Sr3Ca3Pt3Ag2Au (C2) by N12 => density of states within about 0.4 eV of the Fermi level 0.421 states/eV per atom
monoclinic LaLuNb<sub>2</sub>O<sub>8</sub> (Cm) by DFT-LDA => calculated band gap 2.71 eV
tetragonal Cu<sub>2</sub>AgVTe<sub>4</sub> (P-42m) by r²SCAN (remark: doubtful: the cell and its end members may not have kept one structure) => energy of mixing from Cu3VTe4 and Ag3VTe4 in the P-43m structure -5.285 meV/atom
monoclinic BiSb<sub>3</sub>Se<sub>6</sub> (Pm) by r2SCAN+D3(BJ) => mean distance from Bi to its 6 nearest neighbours 2.944 Å, mean distance from Sb to its 6 nearest neighbours 2.905 Å
rhombohedral Ge<sub>3</sub>Si<sub>11</sub> (R3m), [1-100] axis strained uniaxially by +0.8% by GGA-PBEsol => volume 20.6 Å³/atom
orthorhombic Ca<sub>2</sub>Al<sub>3</sub> (Fdd2) by optB88-vdW => formation energy -0.37 eV/atom
hexagonal CsScS<sub>2</sub> (P6<sub>3</sub>/mmc), [1-100] axis strained uniaxially by -3% by HSE => mean transverse strain 0.713 %
tetragonal TaAl<sub>3</sub> (P4/mmm) by PET-OMAD-S (machine-learned potential) => elastic constant C44 26.95 GPa, Poisson's ratio (Hill average) 0.340, longitudinal speed of sound in a polycrystal 4.883 km/s, transverse speed of sound in a polycrystal 2.403 km/s, elastic Debye temperature 316.7 K
hexagonal VPdNi (P-6m2) by r²SCAN (remark: without LO-TO splitting) => highest zone-center phonon frequency 270 cm-1
tetragonal Cd<sub>2</sub>AsI (I-42d), under an applied pressure of 3 GPa by HSE => calculated band gap 1.60 eV
cubic TaFeIrAl (F-43m) by LDA+SOC => density of states within about 0.2 eV of the Fermi level 0.492 states/eV per atom, largest spin moment on one atom 0.986 μB, largest orbital moment on one atom, in size 0.009 μB
orthorhombic CdZn<sub>2</sub>S<sub>3</sub> (Cmc2<sub>1</sub>) by GGA-PBEsol (remark: without LO-TO splitting) => highest zone-center phonon frequency 332 cm-1